DFT results

Task: estimate the MACE-MPA-0 (machine-learned potential) result for tetragonal PbTi$_2$SnO$_6$ [P4/mmm].
Answer: volume 12.4 Å³/atom

Q: What does GLLB-SC give for a sheet of Ga2TeSe (+2% uniaxial strain in its plane, at right angles to a shortest lattice vector)?
A: The computed smallest direct gap is 2.036 eV.

Task: estimate the PBEsol result for TiAs [P63/mmc].
Answer: formation energy -0.89 eV/atom

Task: estimate the r2SCAN result for B1 LaN (+2% biaxial strain in the (001) plane).
Answer: energy relative to the unstrained cell 10.09 meV/atom and mean in-plane stress, positive in tension 4.261 GPa

Q: What does PBEsol give for hexagonal CaZnPF [P$\bar{6}$m2] (at 6 GPa)?
A: The volume is 20.7 Å³/atom.

Q: What does PBEsol give for cubic Cu$_8$O$_2$SeS [F$\bar{4}$3m] (-1% biaxial strain in the (001) plane)?
A: The computed smallest direct gap is 1.109 eV.

Task: estimate the PBEsol result for NiHg4 [Im-3m] (remark: doubtful).
Answer: density of states within about 0.2 eV of the Fermi level 0.250 states/eV per atom

Task: estimate the PBEsol result for CdHgZn2S4 [P3m1] (P3m1 order with 40% unlike pairs).
Answer: volume 22.0 Å³/atom

Task: estimate the PBEsol result for orthorhombic MgLaLuGe$_2$ [Cmmm].
Answer: volume 22.8 Å³/atom

Q: What does BLYP give for RhCo4Ni [P3m1] (+1.5% uniaxial strain along [1-100])?
A: The magnetic moment is 1.29 μB/atom.

Q: What does LDA give for monoclinic ordered Sn$_{0.5}$Si$_{0.5}$O$_2$ [C2] (at 3 GPa)?
A: The computed smallest direct gap is 2.916 eV.

Task: estimate the revPBE result for orthorhombic FeCoNi$_2$ [Pmma] (on the lattice of FePtNi2).
Answer: magnetic moment 1.50 μB/atom

Q: What does PBEsol give for HgC2Se2 [Pc]?
A: The formation energy is 0.60 eV/atom.

Task: estimate the SevenNet-0 (machine-learned potential) result for trigonal In$_5$BN$_6$ [P3m1].
Answer: volume 14.6 Å³/atom

Task: estimate the r2SCAN result for monoclinic Cd$_2$Sb$_2$O$_7$ [C2/m].
Answer: computed smallest direct gap 2.164 eV

Q: What does PBE give for Pd2Ni2SiGe3 [Pm]?
A: The shortest distance from Ge to its first shell of neighbours is 2.356 Å and the longest distance from Ge to its first shell of neighbours is 2.793 Å.

Task: estimate the EAM (force field) result for monoclinic TaW$_3$Mo$_2$ [Cm] (-1% uniaxial strain along [010]).
Answer: energy relative to the unstrained cell 1.685 meV/atom and uniaxial stress, positive in tension -3.331 GPa

Q: What does HSE06 give for cubic perovskite PbTiO$_3$?
A: The computed band gap is 2.75 eV.

Task: estimate the PBEsol result for matlockite PbFCl (-2% biaxial strain in the (100) plane).
Answer: static dielectric constant 34.3

Q: What does PBE give for hexagonal Ni$_2$In [P6$_3$/mmc] (at 2 GPa)?
A: The lattice constant a is 4.300 Å, the lattice constant c is 5.228 Å, the density is 9.213 g/cm³, the mean distance to the nearest neighbour is 2.526 Å, the shortest distance from In to its first shell of neighbours is 2.482 Å and the longest distance from In to its first shell of neighbours is 2.806 Å.
Measurements on Ni2In (NiAs type, P63/mmc) at ambient pressure find a = 4.18, c = 5.15 Å (composition may deviate from nominal).

Q: What does r2SCAN give for YScAlN3 [P3m1] (+1.5% biaxial strain in the (0001) plane) (remark: without LO-TO splitting)?
A: The highest zone-center phonon is 663 cm-1.

Q: What does GW (G₀W₀@PBE) give for orthorhombic TiGeO$_4$ [Cmmm]?
A: The computed smallest direct gap is 2.780 eV.

Q: What does PBEsol give for tetragonal ordered Sc$_{0.5}$In$_{0.5}$N [P4/mmm] (at 6 GPa)?
A: The lowest optical phonon at the zone centre (negative if imaginary) is 154.4 cm⁻¹.

Q: What does PBE give for HfSn3O8 [P-4m2]?
A: The computed band gap is 1.43 eV.